DFT results

rev-vdW-DF2 predicts that CH3C(C)CH/Al3Ti(110) (Al-terminated) has a shortest bond from adsorbate C to surface Al of 1.97 Å, a shortest bond from adsorbate C to surface Ti of 2.21 Å, a longest C-C bond length within the adsorbate of 1.51 Å and a longest C-H bond length within the adsorbate of 1.11 Å.
HSE gives O-deficient site (V_O) with 2 F added, close to the a-Al2O3/a-InGaZnO4 interface (distance from interface 2 into the amorphous Al2O3: 2.0 Å) (remark: one site in one model; shallow levels aren't counted) a stable charge across the gap of amorphous InGaZnO4 of 0.00 e.
GGA-PBEsol gives w-ZnO:Mg with Mg at 66.7% of cation sites ((0001) film, equibiaxial strain -1%, one SQS realization, cell contents Mg32Zn16O48) (remark: not checked against measurements) a lattice constant a of 3.234 Å and a lattice constant c of 5.184 Å.
GGA-PBEsol gives elemental silicon (Fd-3m, No. 227) (one-dimensional strain normal to (100), laterally clamped) (remark: not checked against measurements) an ideal strength in uniaxial strain (first peak of the true stress) of 27.1 GPa and an engineering tensile strain at the peak stress of 30 %.
r2SCAN + T-matrix and Boltzmann transport predicts that Al-site Ga (Ga_{Al}) in aluminium antimonide (neutral defects at 1e20 cm⁻³) (remark: this method missed its lab check) has a reduction of the lattice thermal conductivity at 300 K of 28 % and an added thermal resistivity at 300 K of 6.1 m K/kW.
DD-PBE0 on HSE06 geometries gives Ga-site Ir (Ir_{Ga}) in indium gallium zinc oxide (P2/m, No. 10) (Ga and Zn ordered in rows, charge +3, spin 1/2, about Cs symmetry, nucleus: In with 6 O at 2.12 to 2.31 Å, 3.71 Å from the atom with the most spin, mean of 2 alike) (remark: the sign means little, as η is near 1) a quadrupole coupling eQVzz/h of ¹¹⁵In of 169 MHz.
r2SCAN+rVV10 gives the reaction N-H* + Hf(NMe2)4 → N-Hf(NMe2)3* + HNMe2 (first ligand exchange) on β-Si3N4(10-10) with mixed NH2 (4.5 per nm²) and NH (4.5 per nm²) termination (1.32 nm² simulation cell) a zero-point correction to the activation barrier (from the adsorbed state) of -0.09 eV, a zero-point correction to the transition-state energy (relative to the separated reactants) of -0.10 eV, a zero-point correction to the adsorption energy before reaction of -0.01 eV and a zero-point correction to the reaction energy (from the separated reactants to the separated products) of -0.01 eV.
rev-vdW-DF2 predicts that an ordered monolayer of the phosphonic acid C11H26NO3P (R-PO(OH)2 → RPO3H* + ½ H2, R = 11-aminoundecyl) on clean copper (111) surface (remark: this kind of calculation missed its lab check) has a packing density with the lowest energy per molecule (out of 3.64, 4.55 and 5.21) of 4.55 molecules/nm².